Computed values

[HISS] O vacancy next to 2 substitutional N on 2 neighboring O sites, near the interface of amorphous Al2O3 on amorphous InGaZnO4, at a depth of 0.2 Å in amorphous InGaZnO4 from interface 1 (remark: one site in one model; shallow levels aren't counted; includes a wider rearrangement of the stack): preferred charge state for a Fermi level at the valence band top of amorphous InGaZnO4 = 4 e, stable charge state with the Fermi level at the conduction band minimum of a-InGaZnO4 = 0.00 e
[r²SCAN] model 2 of the a-SiO2/a-InGaZnO4 interface with a nearby O vacancy and added N, at a depth of 1.2 Å in amorphous InGaZnO4 from interface 1 (remark: one site in one model; shallow levels aren't counted): preferred charge state for a Fermi level at the valence band top of amorphous InGaZnO4 = 3 e, stable charge state with the Fermi level at the conduction band minimum of a-InGaZnO4 = 0.00 e
[HISS] V_O–S complex near the a-HfO2/a-InGaZnO4 interface, at a depth of 0.8 Å in amorphous InGaZnO4 from interface 1 (remark: one site in one model; shallow levels aren't counted; the passivant doesn't stay bonded at the defect; includes a wider rearrangement of the stack): preferred charge state for a Fermi level at the valence band top of amorphous InGaZnO4 = 4 e, stable charge state with the Fermi level at the conduction band minimum of a-InGaZnO4 = 0.00 e